Computed values

ScRh3P2 (C2/m) was studied in r2SCAN, where its plasma frequency equals 2.22 eV, its rms Fermi velocity equals 3.20 ×10⁵ m/s, its resistivity times mean free path equals 34.3 ×10⁻¹⁶ Ω m², its lowest plasma frequency equals 1.11 eV, its highest plasma frequency equals 2.61 eV and its resistivity times mean free path along best axis equals 25.1 ×10⁻¹⁶ Ω m².
NaPdH2 (P4/mmm) was studied in r2SCAN, where its plasma frequency equals 5.91 eV, its rms Fermi velocity equals 10.7 ×10⁵ m/s, its resistivity times mean free path equals 15.6 ×10⁻¹⁶ Ω m², its lowest plasma frequency equals 3.77 eV, its highest plasma frequency equals 6.73 eV and its resistivity times mean free path along best axis equals 12.6 ×10⁻¹⁶ Ω m².
Within r2SCAN, Ba₂Pd₃AuIn₄ (P4̄m2, tetragonal) is found to have a plasma frequency of 3.95 eV, a rms Fermi velocity of 5.31 ×10⁵ m/s, a resistivity times mean free path of 18.1 ×10⁻¹⁶ Ω m², a lowest plasma frequency of 3.30 eV, a highest plasma frequency of 4.24 eV and a resistivity times mean free path along best axis of 15.2 ×10⁻¹⁶ Ω m².
CoNiSi (Pnma) was studied in r2SCAN, where its plasma frequency equals 3.65 eV, its rms Fermi velocity equals 3.07 ×10⁵ m/s, its resistivity times mean free path equals 13.3 ×10⁻¹⁶ Ω m², its lowest plasma frequency equals 3.42 eV, its highest plasma frequency equals 3.80 eV and its resistivity times mean free path along best axis equals 11.1 ×10⁻¹⁶ Ω m².